AlAu5Mg (P4/mmm) by GGA-PBEsol => mean density of states in a window of roughly ±0.4 eV centred on E_F 0.287 states/eV per atom
Ge2SbS3 (P-1), Te substituting for Sb, 1 in 6 by HISS => mean density of states in a window of roughly ±0.4 eV centred on E_F 0.146 states/eV per atom
Cu4Pt6WMo (I4/mmm) by r²SCAN => mean density of states in a window of roughly ±0.4 eV centred on E_F 0.599 states/eV per atom, E_mix (ref. MoPt3Cu2 and WPt3Cu2, both P4/mmm) -1.899 meV/atom
ZnCoSr3O6 (R-3c), In_Zn, 1 in every 4 substituted by GGA-PBEsol => mean density of states in a window of roughly ±0.4 eV centred on E_F 0.351 states/eV per atom, spin polarization near the Fermi level -69.83 %, net magnetic moment of the simulation cell (spin only) 3 μB, maximum local spin moment 0.638 μB
PtFe2 (Fd-3m) by GGA-PBEsol => mean density of states in a window of roughly ±0.4 eV centred on E_F 0.870 states/eV per atom, spin polarization near the Fermi level -3.65 %, maximum local spin moment 2.270 μB
Sn3PtRh2La3 (P31m) by WC => mean density of states in a window of roughly ±0.4 eV centred on E_F 0.533 states/eV per atom
RuNiCu4Al6 (P4mm), neutral Al vacancy (site 6 of 6), 48-atom cell by GGA-PBEsol => mean density of states in a window of roughly ±0.4 eV centred on E_F 0.307 states/eV per atom
Y3Pd12Bi (P4/mmm), neutral Pd vacancy (site 5 of 5), 32-atom cell by AM05 => mean density of states in a window of roughly ±0.4 eV centred on E_F 0.431 states/eV per atom
Pd4Hf3Ge2Si2 (C2/m), Zr_Hf (13-fold site), 1 in every 9 substituted by GGA-PBEsol => mean density of states in a window of roughly ±0.4 eV centred on E_F 0.332 states/eV per atom
Sc4GeTe4 (C2/m), I_Te (4-fold site), 1 in every 24 substituted by HSE => mean density of states in a window of roughly ±0.4 eV centred on E_F 0.114 states/eV per atom
Nb2Ta2SrO6 (P4/mmm), Ti_Ta, 1 in every 6 substituted by GGA-PBEsol (remark: doubtful: it relaxed to a cell whose proportions differ from the given one's by over 8%) => mean density of states in a window of roughly ±0.4 eV centred on E_F 0.255 states/eV per atom
Ni2CoFe (P-3m1) by r²SCAN => mean density of states in a window of roughly ±0.4 eV centred on E_F 0.918 states/eV per atom, spin polarization near the Fermi level -68.16 %, maximum local spin moment 2.878 μB